Simulation summary

Crystal; Space group; System; Theory; Remark; Result
amorphous form of Ga2O3; -; "O atom (neighbours Ga at 1.81 Å (which has 4 O), Ga at 1.81 Å (4 O); 2.89 Å from the defect) at an O vacancy (charge 0; the missing O was bonded to 3 Ga; nearest metals Ga at 1.4 Å, Ga at 1.5 Å, Ga at 2.3 Å, Ga at 3.2 Å and Ga at 3.6 Å), broadened by 1 eV, energy scale aligned to the experimental peak of ZnO"; r²SCAN with a full core hole; "such values missed their lab check; a learned potential made the glass"; "oxygen K-edge photoabsorption onset (defined by σ reaching 0.25 Mb) 531.80 eV; absorption-weighted mean photon energy ⟨E⟩ at the O K edge from 528 to 548 eV 538.25 eV; energy of the 1st of 4 peaks in the oxygen K-edge X-ray absorption spectrum 533.7 eV; energy of the 2nd of 4 peaks in the O K-edge XANES 536.1 eV; O K-edge absorption peak energy (3rd of 4 peaks) 542.7 eV; O K-edge NEXAFS peak position (4th of 4) 547.0 eV"
Ta(NH2)Br5 adsorbed on N-terminated ε-TaN(10-11); -; -; r²SCAN+rVV10//rev-vdW-DF2; "the same calculation in rev-vdW-DF2 missed its lab check; some starts fell apart, so it may be short-lived"; formation energy referenced to solid Ta and gas-phase HBr, NH3 and H2 -8.77 eV
elementary step HCOOH* + * → HCOO* + H* on Ru(0001); -; -; harmonic transition-state theory on r²SCAN+rVV10//rev-vdW-DF2; the same calculation in rev-vdW-DF2 missed its lab check on barriers; "200 °C forward rate constant, log10(k/s⁻¹) 11.6; 300 °C forward rate constant, log10(k/s⁻¹) 11.9; 400 °C forward rate constant, log10(k/s⁻¹) 12.1; log10 of the reverse rate constant in s⁻¹ at 300 °C, per site at unit coverages 1.0; log10 of the probability of reaction per surface impingement from the gas at 300 °C 0.0"
polar orthorhombic (Pca21) HfO2 with Gd on 12.5% of the cation sites, Ge on 6.25% of the cation sites and compensating vacancies on 3.12% of the O sites; -; stress-free, one quasi-random Hf26Gd4Ge2O62 cell, single domain, axis 1 the long one and 3 along the polarization as counted from fluorite; r²SCAN+rVV10; -; "clamped-ion piezoelectric stress constant e33 0.49 C m⁻²; ion-relaxation contribution to e33 -1.19 C m⁻²; clamped-ion C33 431 GPa"
gas-phase ion-pair formation e⁻ + ZnEt(NCO) → Zn(NCO)⁻ + C2H5⁺ + e⁻; -; -; CCSD(T)//ωB97X-D3(BJ); not checked against measurements; thermochemical threshold E_th(0 K) 9.01 eV
non-crystalline HfO2 carrying 6.7 OH per nm² of surface; -; Al atom (bonded to 2 C and Cl, and to O of the surface) of intact adsorbed AlMe2Cl, adsorbate coverage of 0.84 per nm²; HSE06 ΔSCF on r²SCAN+rVV10 geometries; "its lab check passed, but had no case like this; one small patch, and a learned potential made the glass; its calibration, in a metal, may not carry over"; Al 2p3/2 BE (vs. E_vac of the adsorbate-free surface, one-point calibration to experiment) 77.43 eV
gaseous SiI4; -; 10 Pa in 100 Pa N2; unimolecular rate theory on ωB97M(2)//PBE0-D3(BJ); the same calculation in ωB97M-V missed its lab check on main-group rates; "log10(k_max / s⁻¹) for total one-step unimolecular decomposition at 100 °C, with k_max an upper bound -21.7; log10(k_max / s⁻¹) for total one-step unimolecular decomposition at 200 °C, with k_max an upper bound -14.2; log10(k_max / s⁻¹) for total one-step unimolecular decomposition at 300 °C, with k_max an upper bound -9.4; log10(k_max / s⁻¹) for total one-step unimolecular decomposition at 400 °C, with k_max an upper bound -6.2; lower bound on the temperature at which the total one-step unimolecular decomposition rate reaches 0.01 s⁻¹ 605 °C"
the gas-phase dissociative ionization e⁻ + TaCpCl4 → TaCpCl3⁺ + Cl + 2 e⁻; -; -; r²SCAN-D4//ωB97X-D3(BJ); not checked against measurements; thermochemical threshold E_th(0 K) 9.67 eV
surface reaction SiH2CH3* → SiHCH3* + H* on the Si-terminated IrSi(011) surface (axes b < a < c); -; -; optB88-vdW//rev-vdW-DF2; "the same calculation in rev-vdW-DF2 missed its lab check; no saddle was found on the path"; energy barrier of the proposed pathway from the adsorbed reactant 0.25 eV
Si(100)-(2×1), with one NH2 and one H on each dimer, and every NH2 on the same side of the row; -; reaction N-H* + AlMe2(OiPr) → N-AlMe(OiPr)* + CH4 (first ligand exchange), 1.18 nm² cell; rev-vdW-DF2//r²SCAN+rVV10; not checked against measurements; "ΔE_ads of the pre-reaction complex (negative when bound) -1.49 eV; E_rxn (non-interacting reactants to non-interacting products) -1.35 eV; ΔE from infinitely separated reactants to infinitely separated products for the best of the sites tested -2.13 eV; energy of the adsorbed products relative to the separated reactants, prior to desorption -1.54 eV; desorption energy of the gas-phase product 0.19 eV"
AlH3–N(CH3)3 bond cleavage in adsorbed AlH3(N(CH3)3), leaving AlH3* and N(CH3)3*, on the Al/Rh-terminated (110) surface of RhAl; -; -; harmonic transition-state theory on rev-vdW-DF2; "this method missed its lab check on barriers; it probably has a faster way to split"; "200 °C forward rate constant, log10(k/s⁻¹) 5.1; 300 °C forward rate constant, log10(k/s⁻¹) 6.7; 400 °C forward rate constant, log10(k/s⁻¹) 7.8; log10 of the reverse rate constant in s⁻¹ at 300 °C, per site at unit coverages 8.3; log10 of the probability of reaction per surface impingement from the gas at 300 °C 0.0"
anatase TiO2; I4_1/amd; Al_Ti center, charge +1, spin 1, about Cs symmetry, nucleus: Al with 6 O at 1.87 to 2.06 Å, part of the defect, 1.98 Å from the atom with the most spin; PBEsol on HSE06 geometries; "a lower, rearranged state exists; the sign means little, as η is near 1"; ²⁷Al quadrupolar coupling constant 3.44 MHz
gaseous TaCl3(NH2)⁺; -; singlet, cation of: amidotrichlorotantalum; ωB97X-D3(BJ); -; "shortest central atom–ligand distance d(Ta–Cl) 2.212 Å; longest Ta(center)–Cl(ligand) distance 2.223 Å; distance between the tantalum and nitrogen atoms 1.901 Å; smallest angle between two Ta–Cl bonds at the same Ta atom 109 deg; θ_max(Cl–Ta–Cl) 114 deg; ∠Cl–Ta–N 108 deg"
pre-reactive complex for gas-phase ligand exchange between Al(CH3)2Cl and BH3 to form AlH(CH3)2 and BH2Cl; -; singlet state; PBE0-D3(BJ)//ωB97X-D3(BJ); not checked against measurements; relative enthalpy ΔH at 298 K (isolated reactants taken as zero) -139.3 kJ mol⁻¹
non-crystalline Al2O3 carrying 7.2 OH per nm² of surface; -; intact adsorbed CF2, adsorbate coverage of 0.90 per nm²; r²SCAN on r²SCAN+rVV10 geometries; "one small patch, and a learned potential made the glass; the surface is metastable, as it has a lower form; at best metastable, as a reacted form is lower; a bond of the surface opens"; vacuum-level shift upon adsorption (vs. the adsorbate-free surface) 0.27 eV
RuAl; Pm-3m; Pd substituting for Al at the (110) antiphase boundary, R = 1/2[1-11], after in-plane sliding away from the ideal structure; PBEsol on r²SCAN geometries; not checked against measurements; ΔE_seg (site adjacent to the fault plane, nearest position, negative = segregation favored) -0.478 eV
dissociation of adsorbed NH into adsorbed H and N on NH-covered Ir(111) (precoverage 7.8 nm⁻²); -; cell cross-section 1.03 nm^2; RPBE//rev-vdW-DF2; -; "forward activation barrier from the adsorbed reactant 0.97 eV; reverse barrier height, E_b,rev, from products at infinite separation on the surface 0.99 eV; transition-state destabilization relative to the clean surface, both energies referenced to the gas (positive = less stable) 1.17 eV"
formation of [TiF(H2O)5]²⁺ from [Ti(H2O)6]³⁺ and F⁻ in aqueous solution with release of H2O; -; -; r²SCAN-D4/SMD//B3LYP-D4 with no outer waters; "the same calculation in ωB97M-V/SMD missed its lab check; the method's mean absolute error on like measurements is 8.8 log units"; log K for binding at 25 °C 29.8
Ta-site P in amorphous TaN; -; averaged over the different sites; PBEsol on r²SCAN geometries; "not checked against measurements; a learned potential made the glass; some hops don't start from their lowest state; some hops differ from the host atom's; sites were chosen for an easy hop of the host's atom"; "vacancy binding energy, E_b, with a neighbouring Ta vacancy (positive if attractive) 0.19 eV; vacancy-assisted diffusion activation energy measured from the Ta self-diffusion value (difference of migration barriers, less the binding to the vacancy) -1.33 eV"
gas-phase dissociative electron attachment e⁻ + SiCpCl3 → SiCl3⁻ + Cp; -; -; ωB97M-V//ωB97X-D3(BJ); not checked against measurements; thermochemical threshold E_th(0 K) 0.22 eV
amorphous In-Ga oxide (In:Ga = 1:1); -; "O atom (bonded to 2 In and 1 Ga; 3.31 Å from the defect) at an O vacancy (charge +2; the missing O was bonded to 1 In and 2 Ga; nearest metals Ga at 1.7 Å, Ga at 1.8 Å, In at 2.1 Å, Ga at 3.0 Å and Ga at 3.2 Å)"; HSE06 on r²SCAN geometries; "such values missed their lab check; a learned potential made the glass"; ¹⁷O quadrupolar coupling constant C_Q 5.65 MHz
hydroxylated monoclinic ZrO2(-111), with 4.5 bridging OH per nm²; -; reaction O-H* + Hf(NO3)4 → O-Hf(NO3)3* + HNO3, 1.33 nm² cell; r²SCAN+rVV10; the saddle may be that of another motion; "Bader charge of the reacting H atom at the transition state 0.66 e; Bader charge of the reacting Hf atom at the transition state 2.65 e"
the reaction cyclo[C(CH2)CHCHCHCH]* → cyclo[C(CH)CHCHCHCH]* + H* on Ni-terminated δ-Ni2Si(100) (axes b < a < c); -; -; rev-vdW-DF2; not checked against measurements; ΔE_rxn (species adsorbed separately) 0.67 eV
CuAl2; I4/mcm; Ag_Cu center, chemical-potential range limited by precipitation of the pure elements or by vacancies forming spontaneously, without other compounds as competing phases; optB86b-vdW on r²SCAN geometries; not checked against measurements; "solution energy of Ag under Cu-rich conditions, relative to bulk Ag 0.75 eV; solution energy of Ag under Al-rich conditions, relative to bulk Ag 0.27 eV"
amorphous In-Zn oxide (In:Zn = 1:3); -; "O atom (bonded to 1 In and 2 Zn; to 1 In and 3 Zn without the defect; 3.29 Å from the defect) at interstitial H (charge -1; as a hydroxyl; nearest metals Zn at 2.3 Å, Zn at 2.3 Å, Zn at 2.4 Å, Zn at 2.5 Å and Zn at 2.7 Å)"; r2SCAN; "such values missed their lab check; a learned potential made the glass; it may ionize in a larger cell; metals trap two of the electrons, and in HSE06 such forms are almost never as stable as charge +1; includes a lasting rearrangement of the glass"; "¹⁷O quadrupolar coupling constant C_Q 4.32 MHz; quadrupole asymmetry parameter η 0.63"
SiHI3 adsorbed on Si-terminated TiSi(210) (axes b < c < a); -; -; detailed balance with unit sticking on rev-vdW-DF2; "this method missed its lab check on binding energies; an adsorbate has partly split; some starts fell apart, so it may be short-lived"; "log10 of the thermal desorption rate constant k_des in s⁻¹ at 200 °C -6.7; log10 of the thermal desorption rate constant k_des in s⁻¹ at 300 °C -2.7; log10 of the thermal desorption rate constant k_des in s⁻¹ at 400 °C 0.2"
He + Al system (two neutral atoms in free space); -; lowest electronic state found, unrestricted calculation; scalar-relativistic r²SCAN; -; "expectation value of the S² operator with the atoms 0.25 Å apart 3.75; expectation value of the S² operator with the atoms 0.3 Å apart 3.75; expectation value of the S² operator with the atoms 0.35 Å apart 3.75; expectation value of the S² operator with the atoms 0.4 Å apart 3.75; expectation value of the S² operator with the atoms 0.45 Å apart 0.77; expectation value of the S² operator with the atoms 0.5 Å apart 0.77"
K + Kr system (two neutral atoms in free space); -; lowest-energy electronic solution found, vs. two non-interacting atoms; scalar-relativistic Hartree-Fock; not checked against measurements; "V(r = 2 Å) 6.582 eV; V(r = 2.2 Å) 3.502 eV; V(r = 2.4 Å) 1.870 eV; V(r = 2.6 Å) 1.019 eV; V(r = 2.8 Å) 0.580 eV; V(r = 3 Å) 0.353 eV"
ring-opening reaction of cyclo[C(CH2CH3)(O)CCCHCH]* to adsorbed CH3CH2C(C)(O)CHCHC over Rh(211); -; -; optB88-vdW//rev-vdW-DF2; not checked against measurements; ΔE_rxn (species adsorbed separately) -0.57 eV
NiAs-type RhBi; P6_3/mmc; after r2SCAN structural relaxation; HSE06; the lattice has imaginary phonons at 295 K in one or more functionals; "ballistic-limit conductance per cross-sectional area, current crossing the (0001) plane 0.679 ×10¹⁵ S/m²; ballistic-limit conductance per cross-sectional area, current crossing the (10-10) plane 0.850 ×10¹⁵ S/m²; ballistic-limit conductance per cross-sectional area, current crossing the (11-20) plane 0.834 ×10¹⁵ S/m²; ballistic-limit conductance per cross-sectional area, current crossing the (10-11) plane 0.774 ×10¹⁵ S/m²"
Cu; Fm-3m; iron diffusing by the vacancy mechanism, substitutional on the Cu site, paired with V_Cu; r2SCAN; -; "net Bader charge of the Fe atom in the transition state 0.49 e; m_Fe at the TS 2.98 μ_B; relaxation volume at the saddle point -0.6 Å3; minimum Fe-Cu distance at the transition state 2.49 Å"
host O atom near the interface of a-Al2O3 on a-InGaZn4O7; -; 3.0 Å into the amorphous Al2O3 from interface 1, total charge +1, reaction: O-H → H on another O, sought towards the channel's middle; HSE06; "one path at one site in one model; not checked against measurements"; "barrier for the forward reaction 0.25 eV; energy of the transition state relative to the final state 1.60 eV; reaction energy -1.35 eV"